With MACE-MPA-0 (machine-learned potential), we obtain for Ta2MoO6 (P-31m) a bulk modulus B0 of 171 GPa.
With MACE-MPA-0 (machine-learned potential), we obtain for LiSmS₂ (#227) a bulk modulus B0 of 42 GPa.
Calculations on Ca2Fe2Pb2C (C2/m) with PET-OMat-S (machine-learned potential) yield a bulk modulus B0 of 49 GPa.
Calculations on Cs₂SnBr₄I₂ (#139) with r2SCAN yield a bulk modulus B0 of 11 GPa.
With SevenNet-l3i5 (machine-learned potential), we obtain for La2Cr2C3 (C2/m) a bulk modulus B0 of 114 GPa.
With MEAM (force field), we obtain for dhcp palladium (#194) (remark: doubtful: the differences between the cells may be largely numerical noise or rounding) a bulk modulus B0 of 196 GPa. Measurements on Pd (fcc, Fm-3m) find a bulk modulus of 187 GPa (298 K, annealed).
With PET-MAD-S 1.6 (machine-learned potential), we obtain for HgMg₄Te₅ (#160) a bulk modulus B0 of 36 GPa.
With PBEsol, we obtain for chalcopyrite silver aluminum sulfide a bulk modulus B0 of 75 GPa.
Calculations on Au₄Cu₃Hg (#139) (in the Au₄Cu₃Zn lattice) with MACE-MPA-0 (machine-learned potential) yield a bulk modulus B0 of 168 GPa.
With PBEsol, we obtain for HgSnBi (#107) (remark: doubtful: it relaxed to a cell whose proportions differ from the given one's by over 8%) a bulk modulus B0 of 62 GPa.
With r2SCAN, we obtain for CsScTe₂ (#194) a bulk modulus B0 of 32 GPa.
Calculations on Mn6CN2 (P-31m) (at 10 GPa) with r2SCAN (remark: doubtful) yield a bulk modulus B0 of 235 GPa.
Calculations on HfCr₄In₃ (#123) with PBEsol yield a bulk modulus B0 of 110 GPa.
With MACE-MPA-0 (machine-learned potential), we obtain for Ir₅NiSe₈ (#216) a bulk modulus B0 of 116 GPa.
Calculations on Y₄TiN₅ (#87) with PET-MAD-S 1.6 (machine-learned potential) yield a bulk modulus B0 of 162 GPa.
With PBEsol, we obtain for ZnInPTe (R3m) a bulk modulus B0 of 59 GPa.
With BEEF-vdW, we obtain for LaGa₂Si₂ (#164) a bulk modulus B0 of 66 GPa.
With rigid-ion Morse (force field), we obtain for Ba₄CaO₅ (#87) a bulk modulus B0 of 63 GPa.
Calculations on CoAl₂Sn₂ (#12) with MACE-MPA-0 (machine-learned potential) yield a bulk modulus B0 of 74 GPa.
With r2SCAN, we obtain for Hf₂Mn (#139) (in the Ta₂Mn lattice) a bulk modulus B0 of 205 GPa.
Calculations on Zr2TiCo3Cu6 (Cmmm) with EAM (force field) (remark: doubtful: it relaxed to a cell whose proportions differ from the given one's by over 8%) yield a bulk modulus B0 of 125 GPa.
With PET-OMat-S (machine-learned potential), we obtain for Sr2Fe3O3S2 (Pbam) (remark: doubtful: it relaxed to a cell whose proportions differ from the given one's by over 8%) a bulk modulus B0 of 79 GPa.
Calculations on In₅Al₂P₅As₂ (#44) with SevenNet-0+D3(BJ) (machine-learned potential) yield a bulk modulus B0 of 67 GPa.
Calculations on CaSnCl₆ (#149) with PBEsol yield a bulk modulus B0 of 25 GPa.
Calculations on VCrB₄ (#51) (in the VWB₄ lattice) with MACE-MPA-0 (machine-learned potential) yield a bulk modulus B0 of 194 GPa.
Calculations on In2Ga2Al2SbN5 (C2) with PET-MAD-S 1.6 (machine-learned potential) yield a bulk modulus B0 of 131 GPa.
Calculations on Co₂Ge₃Si (#39) with PET-OMat-S (machine-learned potential) yield a bulk modulus B0 of 132 GPa.
With PET-OMat-S (machine-learned potential), we obtain for Ba₆Mo₂N₆O (#148) a bulk modulus B0 of 54 GPa.
Calculations on SrAg₃ (#59) with MACE-MPA-0 (machine-learned potential) yield a bulk modulus B0 of 31 GPa.
With SevenNet-l3i5 (machine-learned potential), we obtain for Mn2CoSi (I4/mmm) a bulk modulus B0 of 169 GPa.
With PBEsol, we obtain for Ga₂Al₃As₄Sb (#44) a bulk modulus B0 of 67 GPa.
Calculations on InGa₂B₂Sb₅ (#160) with MACE-MPA-0 (machine-learned potential) yield a bulk modulus B0 of 54 GPa.